Calculated properties

## VFe2Ni9 [Immm]
MACE-MPA-0 (machine-learned potential) results
polycrystalline transverse sound velocity: 3.370 km/s
θ_D from elastic constants: 500.0 K

## BaCu2As2 [P4/mmm]
PET-MAD-S 1.6 (machine-learned potential) results
lowest optical phonon frequency at Γ (imaginary shown as negative): 87.04 1/cm